Calculated properties

## the gas-phase protolysis Pt(MeCp)(CH3)3 + HBr → Pt(CH3)3Br + MeCpH, MeCpH: 1-methylcyclopentadiene
transition-state theory with Eckart tunneling on ωB97M-V//ωB97X-D3(BJ) results
remark: this method missed its lab check on rates
log10 of the rate constant in cm³ molecule⁻¹ s⁻¹ (100 °C, high-pressure limit): -25.0
log10 of the rate constant in cm³ molecule⁻¹ s⁻¹ (200 °C, high-pressure limit): -22.6
log10 of the rate constant in cm³ molecule⁻¹ s⁻¹ (300 °C, high-pressure limit): -21.1
log10 of the rate constant in cm³ molecule⁻¹ s⁻¹ (400 °C, high-pressure limit): -19.9

## the gas-phase abstraction GaF3 + GeH3 → GaF2 + GeH3F
transition-state theory with Eckart tunneling on ωB97M-V//ωB97X-D3(BJ) results
remark: overstated, as the saddle lies below the reactants
log10 of the rate constant in cm³ molecule⁻¹ s⁻¹ (100 °C, high-pressure limit): -11.7
log10 of the rate constant in cm³ molecule⁻¹ s⁻¹ (200 °C, high-pressure limit): -12.0
log10 of the rate constant in cm³ molecule⁻¹ s⁻¹ (300 °C, high-pressure limit): -12.2
log10 of the rate constant in cm³ molecule⁻¹ s⁻¹ (400 °C, high-pressure limit): -12.3

## gas-phase ligand-exchange reaction In(CH3)3 + SiF4 → In(CH3)2F + SiF3CH3
transition-state theory with Eckart tunneling on CCSD(T)//ωB97X-D3(BJ) results
remark: not checked against measurements; its basis overbinds saddles with such heavy atoms, so the barrier is probably too low
log10 of the rate constant in cm³ molecule⁻¹ s⁻¹ (100 °C, high-pressure limit): -24.6
log10 of the rate constant in cm³ molecule⁻¹ s⁻¹ (200 °C, high-pressure limit): -22.5
log10 of the rate constant in cm³ molecule⁻¹ s⁻¹ (300 °C, high-pressure limit): -21.1
log10 of the rate constant in cm³ molecule⁻¹ s⁻¹ (400 °C, high-pressure limit): -20.1

## gas-phase conversion of RhClI2 to RhI3 via protonolysis by HI with release of HCl
transition-state theory with Eckart tunneling on r2SCAN-D4//ωB97X-D3(BJ) results
remark: the same calculation in ωB97M-V missed its lab check on rates; a ground state's spin is unsure; overstated, as the saddle lies below the reactants
log10 of the rate constant in cm³ molecule⁻¹ s⁻¹ (100 °C, high-pressure limit): -9.7
log10 of the rate constant in cm³ molecule⁻¹ s⁻¹ (200 °C, high-pressure limit): -9.7
log10 of the rate constant in cm³ molecule⁻¹ s⁻¹ (300 °C, high-pressure limit): -10.1
log10 of the rate constant in cm³ molecule⁻¹ s⁻¹ (400 °C, high-pressure limit): -10.5

## gas-phase addition MoO2(acac)2 + SiH4 → Mo(SiH3O)(acac)2(OH), acac: acetylacetonate
transition-state theory with Eckart tunneling on r2SCAN-D4//ωB97X-D3(BJ) (ωB97X-V for some structures) results
remark: not checked against measurements; needs a change of spin, so may be far slower; may be far slower at low pressure; a path in another spin may be far faster
log10 of the rate constant in cm³ molecule⁻¹ s⁻¹ (100 °C, singlet path, high-pressure limit): -28.3
log10 of the rate constant in cm³ molecule⁻¹ s⁻¹ (200 °C, singlet path, high-pressure limit): -25.4
log10 of the rate constant in cm³ molecule⁻¹ s⁻¹ (300 °C, singlet path, high-pressure limit): -23.4
log10 of the rate constant in cm³ molecule⁻¹ s⁻¹ (400 °C, singlet path, high-pressure limit): -21.9

## the gas-phase protolysis Nb(CH3)3Cl2 + N2H4 → Nb(NH2NH)(CH3)2Cl2 + CH4
transition-state theory with Eckart tunneling on PW6B95-D3(BJ)//ωB97X-D3(BJ) results
remark: the same calculation in ωB97M-V missed its lab check on rates
log10 of the rate constant in cm³ molecule⁻¹ s⁻¹ (100 °C, high-pressure limit): -17.6
log10 of the rate constant in cm³ molecule⁻¹ s⁻¹ (200 °C, high-pressure limit): -17.2
log10 of the rate constant in cm³ molecule⁻¹ s⁻¹ (300 °C, high-pressure limit): -16.9
log10 of the rate constant in cm³ molecule⁻¹ s⁻¹ (400 °C, high-pressure limit): -16.6

## protolysis reaction ReCl5(g) + HN(CH3)2(g) → Re(N(CH3)2)Cl4(g) + HCl(g)
transition-state theory with Eckart tunneling on ωB97M-V//ωB97X-D3(BJ) results
remark: this method missed its lab check on rates; strong spin-orbit coupling is left out
log10 of the rate constant in cm³ molecule⁻¹ s⁻¹ (100 °C, high-pressure limit): -16.1
log10 of the rate constant in cm³ molecule⁻¹ s⁻¹ (200 °C, high-pressure limit): -15.8
log10 of the rate constant in cm³ molecule⁻¹ s⁻¹ (300 °C, high-pressure limit): -15.5
log10 of the rate constant in cm³ molecule⁻¹ s⁻¹ (400 °C, high-pressure limit): -15.3

## gas-phase conversion of HfCl3I to HfCl2I2 via protonolysis by HI with release of HCl
transition-state theory with Eckart tunneling on ωB97M-V//ωB97X-D3(BJ) results
remark: this method missed its lab check on rates
log10 of the rate constant in cm³ molecule⁻¹ s⁻¹ (100 °C, high-pressure limit): -19.6
log10 of the rate constant in cm³ molecule⁻¹ s⁻¹ (200 °C, high-pressure limit): -18.2
log10 of the rate constant in cm³ molecule⁻¹ s⁻¹ (300 °C, high-pressure limit): -17.3
log10 of the rate constant in cm³ molecule⁻¹ s⁻¹ (400 °C, high-pressure limit): -16.6

## addition reaction W((CH3)3CN)2(N(CH3)2)2 + CH3OH → W((CH3)3CNH)((CH3)3CN)(N(CH3)2)2(CH3O) in the gas phase
transition-state theory with Eckart tunneling on r2SCAN-D4//ωB97X-D3(BJ) results
remark: not checked against measurements; may be far slower at low pressure
log10 of the rate constant in cm³ molecule⁻¹ s⁻¹ (100 °C, high-pressure limit): -18.5
log10 of the rate constant in cm³ molecule⁻¹ s⁻¹ (200 °C, high-pressure limit): -18.0
log10 of the rate constant in cm³ molecule⁻¹ s⁻¹ (300 °C, high-pressure limit): -17.6
log10 of the rate constant in cm³ molecule⁻¹ s⁻¹ (400 °C, high-pressure limit): -17.2

## the gas-phase protolysis BBr(OH)2 + H2O → B(OH)3 + HBr
transition-state theory with Eckart tunneling on CCSD(T)//ωB97X-D3(BJ) results
remark: the same calculation in ωB97M-V missed its lab check on rates; its basis overbinds saddles with such heavy atoms, so the barrier is probably too low
log10 of the rate constant in cm³ molecule⁻¹ s⁻¹ (100 °C, high-pressure limit): -19.1
log10 of the rate constant in cm³ molecule⁻¹ s⁻¹ (200 °C, high-pressure limit): -17.9
log10 of the rate constant in cm³ molecule⁻¹ s⁻¹ (300 °C, high-pressure limit): -17.0
log10 of the rate constant in cm³ molecule⁻¹ s⁻¹ (400 °C, high-pressure limit): -16.4

## gas-phase Ni(acac)2 + NH2 -> Ni(CH3C(O)CHC(CH2)O)(acac) + NH3, acac: acetylacetonate
transition-state theory with Eckart tunneling on ωB97M-V//ωB97X-D3(BJ) results
remark: not checked against measurements; a ground state's spin is unsure
log10 of the rate constant in cm³ molecule⁻¹ s⁻¹ (100 °C, high-pressure limit): -17.2
log10 of the rate constant in cm³ molecule⁻¹ s⁻¹ (200 °C, high-pressure limit): -16.6
log10 of the rate constant in cm³ molecule⁻¹ s⁻¹ (300 °C, high-pressure limit): -16.2
log10 of the rate constant in cm³ molecule⁻¹ s⁻¹ (400 °C, high-pressure limit): -15.8

## gas-phase reaction between W(CH3)6 and atomic O yielding W(CH2)(CH3)5 and OH by abstraction
transition-state theory with Eckart tunneling on PW6B95-D3(BJ)//ωB97X-D3(BJ) (ωB97X-V for some structures) results
remark: not checked against measurements
log10 of the rate constant in cm³ molecule⁻¹ s⁻¹ (100 °C, high-pressure limit): -10.5
log10 of the rate constant in cm³ molecule⁻¹ s⁻¹ (200 °C, high-pressure limit): -10.7
log10 of the rate constant in cm³ molecule⁻¹ s⁻¹ (300 °C, high-pressure limit): -10.9
log10 of the rate constant in cm³ molecule⁻¹ s⁻¹ (400 °C, high-pressure limit): -10.9

## gas-phase addition pathway from WOF4 + Si2H6 to W(SiH3O)(SiH3)F4
transition-state theory with Eckart tunneling on r2SCAN-D4//ωB97X-D3(BJ) (ωB97X-V for some structures) results
remark: not checked against measurements; may be far slower at low pressure
log10 of the rate constant in cm³ molecule⁻¹ s⁻¹ (100 °C, high-pressure limit): -36.3
log10 of the rate constant in cm³ molecule⁻¹ s⁻¹ (200 °C, high-pressure limit): -31.6
log10 of the rate constant in cm³ molecule⁻¹ s⁻¹ (300 °C, high-pressure limit): -28.6
log10 of the rate constant in cm³ molecule⁻¹ s⁻¹ (400 °C, high-pressure limit): -26.4

## the gas-phase abstraction Ir(EtCp)(CO)2 + OH → Ir(cyclo[C(CHCH3)CHCHCHCH])(CO)2 + H2O
transition-state theory with Eckart tunneling on r2SCAN-D4//ωB97X-D3(BJ) results
remark: not checked against measurements; overstated, as the saddle lies below the reactants
log10 of the rate constant in cm³ molecule⁻¹ s⁻¹ (100 °C, high-pressure limit): -9.3
log10 of the rate constant in cm³ molecule⁻¹ s⁻¹ (200 °C, high-pressure limit): -9.4
log10 of the rate constant in cm³ molecule⁻¹ s⁻¹ (300 °C, high-pressure limit): -9.7
log10 of the rate constant in cm³ molecule⁻¹ s⁻¹ (400 °C, high-pressure limit): -10.1

## vapor-phase exchange reaction of Nb(CH3)3Cl2 with SiH3N(CH3)2 yielding Nb(N(CH3)2)(CH3)3Cl and SiH3Cl
transition-state theory with Eckart tunneling on ωB97M-V//ωB97X-D3(BJ) results
remark: not checked against measurements
log10 of the rate constant in cm³ molecule⁻¹ s⁻¹ (100 °C, high-pressure limit): -25.4
log10 of the rate constant in cm³ molecule⁻¹ s⁻¹ (200 °C, high-pressure limit): -23.5
log10 of the rate constant in cm³ molecule⁻¹ s⁻¹ (300 °C, high-pressure limit): -22.2
log10 of the rate constant in cm³ molecule⁻¹ s⁻¹ (400 °C, high-pressure limit): -21.2

## bimolecular gas-phase insertion step GeH2 + WO2Cl2 → WO2(GeH2Cl)Cl
transition-state theory with Eckart tunneling on ωB97M-V//ωB97X-D3(BJ) results
remark: this method missed its lab check on rates; in ωB97M-V at 300 °C it's limited by collisions, so only an upper bound; overstated, as the saddle lies below the reactants; may be far slower at low pressure
log10 of the rate constant in cm³ molecule⁻¹ s⁻¹ (100 °C, high-pressure limit): -9.5
log10 of the rate constant in cm³ molecule⁻¹ s⁻¹ (200 °C, high-pressure limit): -9.5
log10 of the rate constant in cm³ molecule⁻¹ s⁻¹ (300 °C, high-pressure limit): -9.4
log10 of the rate constant in cm³ molecule⁻¹ s⁻¹ (400 °C, high-pressure limit): -9.4

## gas-phase ligand-exchange reaction WO2Cl2 + SiH(CH3)3 → WH(O)2Cl + SiCl(CH3)3
transition-state theory with Eckart tunneling on r2SCAN-D4//ωB97X-D3(BJ) results
remark: not checked against measurements
log10 of the rate constant in cm³ molecule⁻¹ s⁻¹ (100 °C, high-pressure limit): -25.6
log10 of the rate constant in cm³ molecule⁻¹ s⁻¹ (200 °C, high-pressure limit): -23.3
log10 of the rate constant in cm³ molecule⁻¹ s⁻¹ (300 °C, high-pressure limit): -21.9
log10 of the rate constant in cm³ molecule⁻¹ s⁻¹ (400 °C, high-pressure limit): -20.8

## the gas-phase abstraction Ni(Me-amd)2 + CH3 → Ni(CH3NC(CH2)NCH3)(Me-amd) + CH4, Me-amd: N,N'-dimethylacetamidinate
transition-state theory with Eckart tunneling on r2SCAN-D4//ωB97X-D3(BJ) results
remark: not checked against measurements
log10 of the rate constant in cm³ molecule⁻¹ s⁻¹ (100 °C, high-pressure limit): -15.7
log10 of the rate constant in cm³ molecule⁻¹ s⁻¹ (200 °C, high-pressure limit): -15.3
log10 of the rate constant in cm³ molecule⁻¹ s⁻¹ (300 °C, high-pressure limit): -14.9
log10 of the rate constant in cm³ molecule⁻¹ s⁻¹ (400 °C, high-pressure limit): -14.6

## the gas-phase protolysis Ni(CH2CHCH2)2 + HBr → Ni(CH2CHCH2)Br + CH3CHCH2
transition-state theory with Eckart tunneling on ωB97M-V//ωB97X-D3(BJ) results
remark: this method missed its lab check on rates
log10 of the rate constant in cm³ molecule⁻¹ s⁻¹ (100 °C, high-pressure limit): -17.1
log10 of the rate constant in cm³ molecule⁻¹ s⁻¹ (200 °C, high-pressure limit): -16.2
log10 of the rate constant in cm³ molecule⁻¹ s⁻¹ (300 °C, high-pressure limit): -15.6
log10 of the rate constant in cm³ molecule⁻¹ s⁻¹ (400 °C, high-pressure limit): -15.2

## gas-phase protolysis Pt(CH3)2(NH2)Cp + NH3 → Pt(CH3)(NH2)2Cp + CH4
transition-state theory with Eckart tunneling on PW6B95-D3(BJ)//ωB97X-D3(BJ) results
remark: the same calculation in ωB97M-V missed its lab check on rates
log10 of the rate constant in cm³ molecule⁻¹ s⁻¹ (100 °C, high-pressure limit): -38.4
log10 of the rate constant in cm³ molecule⁻¹ s⁻¹ (200 °C, high-pressure limit): -33.4
log10 of the rate constant in cm³ molecule⁻¹ s⁻¹ (300 °C, high-pressure limit): -30.0
log10 of the rate constant in cm³ molecule⁻¹ s⁻¹ (400 °C, high-pressure limit): -27.5

## gas-phase protolysis Ni(CH2CHCH2)Cp + HBr → NiCpBr + CH3CHCH2
transition-state theory with Eckart tunneling on PW6B95-D3(BJ)//ωB97X-D3(BJ) results
remark: the same calculation in ωB97M-V missed its lab check on rates; needs a change of spin, so may be far slower; another path, which needs no crossing of spins, may set the rate
log10 of the rate constant in cm³ molecule⁻¹ s⁻¹ (100 °C, triplet path, high-pressure limit): -20.4
log10 of the rate constant in cm³ molecule⁻¹ s⁻¹ (200 °C, triplet path, high-pressure limit): -18.5
log10 of the rate constant in cm³ molecule⁻¹ s⁻¹ (300 °C, triplet path, high-pressure limit): -17.3
log10 of the rate constant in cm³ molecule⁻¹ s⁻¹ (400 °C, triplet path, high-pressure limit): -16.4

## gas-phase ligand-exchange reaction SiF4 + AlI3 → SiF3I + AlFI2
transition-state theory with Eckart tunneling on CCSD(T)//ωB97X-D3(BJ) results
remark: not checked against measurements; its basis overbinds saddles with such heavy atoms, so the barrier is probably too low
log10 of the rate constant in cm³ molecule⁻¹ s⁻¹ (100 °C, high-pressure limit): -22.3
log10 of the rate constant in cm³ molecule⁻¹ s⁻¹ (200 °C, high-pressure limit): -20.6
log10 of the rate constant in cm³ molecule⁻¹ s⁻¹ (300 °C, high-pressure limit): -19.5
log10 of the rate constant in cm³ molecule⁻¹ s⁻¹ (400 °C, high-pressure limit): -18.7

## the gas-phase abstraction W(CH3)6 + CH3 → W(CH2)(CH3)5 + CH4
transition-state theory with Eckart tunneling on r2SCAN-D4//ωB97X-D3(BJ) results
remark: not checked against measurements
log10 of the rate constant in cm³ molecule⁻¹ s⁻¹ (100 °C, high-pressure limit): -14.8
log10 of the rate constant in cm³ molecule⁻¹ s⁻¹ (200 °C, high-pressure limit): -14.4
log10 of the rate constant in cm³ molecule⁻¹ s⁻¹ (300 °C, high-pressure limit): -14.2
log10 of the rate constant in cm³ molecule⁻¹ s⁻¹ (400 °C, high-pressure limit): -13.9

## the gas-phase protolysis Rh(EtCp)(chd) + N2H4 → Rh(NH2NH)(chd) + EtCpH, EtCpH: 1-ethylcyclopentadiene, chd: 1,3-cyclohexadiene
transition-state theory with Eckart tunneling on r2SCAN-D4//ωB97X-D3(BJ) results
remark: the same calculation in ωB97M-V missed its lab check on rates
log10 of the rate constant in cm³ molecule⁻¹ s⁻¹ (100 °C, high-pressure limit): -33.0
log10 of the rate constant in cm³ molecule⁻¹ s⁻¹ (200 °C, high-pressure limit): -29.1
log10 of the rate constant in cm³ molecule⁻¹ s⁻¹ (300 °C, high-pressure limit): -26.5
log10 of the rate constant in cm³ molecule⁻¹ s⁻¹ (400 °C, high-pressure limit): -24.7